{"compound": "hexagonal NbCoSi", "space_group": "P-62m", "system": "shear strain of +1.12% between the [0001] and [1-100] directions", "method": "GGA-PBEsol", "density of states within about 0.2 eV of the Fermi level [states/eV per atom]": 0.850, "energy relative to the unstrained cell [meV/atom]": 0.776, "shear stress [GPa]": 1.713}
{"compound": "hexagonal TiTaSi₂", "space_group": "P-6m2", "method": "GGA-PBEsol", "density of states within about 0.2 eV of the Fermi level [states/eV per atom]": 0.419, "mean Fermi velocity [10⁵ m/s]": 6.561}
{"compound": "orthorhombic Nb₂WMo", "space_group": "Cmm2", "system": "uniaxial strain ∥ [100]: +1.6%, transverse dimensions constant", "method": "GGA-PBE", "density of states within about 0.2 eV of the Fermi level [states/eV per atom]": 0.668, "mean Fermi velocity [10⁵ m/s]": 5.932, "energy relative to the unstrained cell [meV/atom]": 4.256, "uniaxial stress, positive in tension [GPa]": 5.699}
{"compound": "Pt₂SeTe", "system": "2D slab", "method": "GGA-PBE", "density of states within about 0.2 eV of the Fermi level [states/eV per atom]": 0.677}
{"compound": "tetragonal LiAgSnSb₂", "space_group": "P-4m2", "method": "GGA-PBEsol", "density of states within about 0.2 eV of the Fermi level [states/eV per atom]": 0.172}
{"compound": "trigonal Ge₃Sn₂C₃", "space_group": "P3m1", "system": "at 4 GPa", "method": "rev-vdW-DF2", "density of states within about 0.2 eV of the Fermi level [states/eV per atom]": 0.308}
{"compound": "VWSe₄", "system": "2D slab, both in-plane lattice constants changed by +4%", "method": "r2SCAN+rVV10", "density of states within about 0.2 eV of the Fermi level [states/eV per atom]": 0.342, "spin polarisation near the Fermi level [%]": -43.93, "largest spin moment on one atom [μB]": 1.032}
{"compound": "tetragonal iridium oxide", "space_group": "P4₂/mnm", "method": "vdW-DF-C09", "density of states within about 0.2 eV of the Fermi level [states/eV per atom]": 0.473}
{"compound": "Pt6GeSi2", "space_group": "P31m", "system": "+0.75% biaxial strain in the (0001) plane", "method": "WC", "remark": "doubtful: the cell's symmetry or starting geometry may have kept it from a lower structure", "density of states within about 0.2 eV of the Fermi level [states/eV per atom]": 0.181}
{"compound": "orthorhombic MoTi₃Si₂Ge₂", "space_group": "Pmm2", "method": "r²SCAN", "density of states within about 0.2 eV of the Fermi level [states/eV per atom]": 0.456}
{"compound": "CrB-type ZrAl", "space_group": "Cmcm", "method": "r²SCAN", "density of states within about 0.2 eV of the Fermi level [states/eV per atom]": 0.596, "mean Fermi velocity [10⁵ m/s]": 4.541, "melting point [K]": 1696}
{"compound": "alpha-molybdenum disilicide", "space_group": "I4/mmm", "system": "uniaxial strain ε = +0.8% along [110]", "method": "PBEsol+SOC", "density of states within about 0.2 eV of the Fermi level [states/eV per atom]": 0.087}
{"compound": "HfMoC2", "space_group": "P4/mmm", "system": "on the lattice of HfTiC2", "method": "revTPSS", "density of states within about 0.2 eV of the Fermi level [states/eV per atom]": 0.398, "mean Fermi velocity [10⁵ m/s]": 6.659}
{"compound": "hexagonal TiMoN₂", "space_group": "P-6m2", "system": "-0.5% biaxial strain parallel to (0001)", "method": "TPSS", "density of states within about 0.2 eV of the Fermi level [states/eV per atom]": 0.510}
{"compound": "dhcp Al", "space_group": "P63/mmc", "method": "PBEsol+D3(BJ)", "density of states within about 0.2 eV of the Fermi level [states/eV per atom]": 0.392, "mean Fermi velocity [10⁵ m/s]": 12.79, "shear modulus (Hill average) [GPa]": 36.34, "Young's modulus (Hill average) [GPa]": 96.15, "elastic constant C11 [GPa]": 148.5, "elastic constant C12 [GPa]": 67.16, "lab value": "Al (Fm-3m): shear modulus = 25 GPa, Young's modulus = 70 GPa (bulk)"}
{"compound": "hexagonal chromium phosphide", "space_group": "P6₃/mmc", "method": "optB88-vdW", "density of states within about 0.2 eV of the Fermi level [states/eV per atom]": 0.632, "mean Fermi velocity [10⁵ m/s]": 3.368}
{"compound": "cubic Ag₂CdPb", "space_group": "F-43m", "method": "PBE+D3(BJ)", "density of states within about 0.2 eV of the Fermi level [states/eV per atom]": 0.345, "mean Fermi velocity [10⁵ m/s]": 10.88}
{"compound": "cubic sulfur", "space_group": "Pm-3m", "method": "LDA", "density of states within about 0.2 eV of the Fermi level [states/eV per atom]": 0.467, "mean Fermi velocity [10⁵ m/s]": 14.72}
{"compound": "orthorhombic Ta₃CN₂", "space_group": "Amm2", "system": "+0.5% biaxial strain parallel to (010)", "method": "revPBE", "remark": "doubtful: the average over energy may be far from the value at the Fermi level itself, and can even change the other way", "density of states within about 0.2 eV of the Fermi level [states/eV per atom]": 0.220}
{"compound": "hexagonal Li₂InSi", "space_group": "P6₃/mmc", "system": "at 2 GPa", "method": "LDA", "density of states within about 0.2 eV of the Fermi level [states/eV per atom]": 0.484}
{"compound": "trigonal In₂GaP₂Bi", "space_group": "P3m1", "system": "-1.5% biaxial strain parallel to (0001)", "method": "PBEsol+D3(BJ)", "density of states within about 0.2 eV of the Fermi level [states/eV per atom]": 0.044}
{"compound": "trigonal TaSn₂S₆", "space_group": "P-3m1", "system": "at 3 GPa", "method": "r2SCAN+rVV10", "density of states within about 0.2 eV of the Fermi level [states/eV per atom]": 0.215}
{"compound": "monoclinic CoPd₂NiGe₄", "space_group": "Pm", "system": "uniaxial strain ε = +1.5% along [001]", "method": "AM05", "density of states within about 0.2 eV of the Fermi level [states/eV per atom]": 0.311}
{"compound": "rhombohedral VHfCN", "space_group": "R3m", "system": "(0001) in-plane biaxial strain of -1.5%, no out-of-plane cell relaxation", "method": "GGA-PBEsol", "density of states within about 0.2 eV of the Fermi level [states/eV per atom]": 0.405, "mean Fermi velocity [10⁵ m/s]": 4.319, "energy relative to the unstrained cell [meV/atom]": 10.35, "mean in-plane stress, positive in tension [GPa]": -11.07}
{"compound": "orthorhombic ZrVSiGe", "space_group": "Pmm2", "system": "-2.4% biaxial strain parallel to (001)", "method": "rSCAN", "density of states within about 0.2 eV of the Fermi level [states/eV per atom]": 0.833}
{"compound": "SnSb", "space_group": "Pmna", "system": "-1% biaxial strain in the (001) plane", "method": "GGA-PBEsol", "remark": "doubtful: the k-mesh, or the interpolation on it, may be too coarse", "density of states within about 0.2 eV of the Fermi level [states/eV per atom]": 0.521}
{"compound": "cubic Li₃Zn", "space_group": "Fm-3m", "method": "PW91", "density of states within about 0.2 eV of the Fermi level [states/eV per atom]": 0.464, "mean Fermi velocity [10⁵ m/s]": 7.350, "shear modulus (Hill average) [GPa]": 9.08, "Young's modulus (Hill average) [GPa]": 24.21, "elastic constant C11 [GPa]": 27.10, "elastic constant C12 [GPa]": 22.86}
{"compound": "orthorhombic WMoIrPt", "space_group": "Pmm2", "system": "uniaxial strain ∥ [001]: +2%, transverse dimensions constant", "method": "r²SCAN", "density of states within about 0.2 eV of the Fermi level [states/eV per atom]": 0.487, "mean Fermi velocity [10⁵ m/s]": 5.597, "energy relative to the unstrained cell [meV/atom]": 10.26, "uniaxial stress, positive in tension [GPa]": 10.51}
{"compound": "body-centered cubic ruthenium", "method": "r²SCAN", "density of states within about 0.2 eV of the Fermi level [states/eV per atom]": 1.838, "mean Fermi velocity [10⁵ m/s]": 3.900}
{"compound": "rhombohedral Hf₂Ti₃N₅", "space_group": "R-3m", "method": "GGA-PBEsol", "density of states within about 0.2 eV of the Fermi level [states/eV per atom]": 0.377}
{"compound": "orthorhombic RuVO₄", "space_group": "Cmmm", "system": "-1% biaxial strain parallel to (001)", "method": "PBEsol+U", "density of states within about 0.2 eV of the Fermi level [states/eV per atom]": 0.607, "energy relative to the unstrained cell [meV/atom]": 2.823, "mean in-plane stress, positive in tension [GPa]": -3.614}
{"compound": "rhombohedral AlTiCN", "space_group": "R3m", "method": "GGA-PBE", "density of states within about 0.2 eV of the Fermi level [states/eV per atom]": 0.066}